Simulation summary

We ran r²SCAN with HSE06 band edges on the F$_{O}$ defect in reidite (ZrSiO$_4$) (at the chemical potential limit most favorable to the defect) (remark: further charges may be stable) and found that its ΔH$_f$ (E$_F$ = E$_{VBM}$ + E$_g$/2) is -0.21 eV.
When La on Hg's site in HgCd3Te4 (P-4m2) (in the growth that favours it most) is calculated with r²SCAN+rVV10 with HSE06 band edges, the ΔH$_f$ (E$_F$ = E$_{VBM}$ + E$_g$/2) is 1.36 eV.
When Mg on Cd's site in MgCdSe2 (P-4m2) (in the growth that favours it most) is calculated with r²SCAN+rVV10 with HSE06 band edges, the ΔH$_f$ (E$_F$ = E$_{VBM}$ + E$_g$/2) is 0.01 eV.
We ran r²SCAN+rVV10 with HSE06 band edges on the Sb$_{Al}$ defect in tetragonal InAlSb$_2$ (I$\bar{4}$2d) (at the chemical potential limit most favorable to the defect) and found that its ΔH$_f$ (E$_F$ = E$_{VBM}$ + E$_g$/2) is 1.47 eV.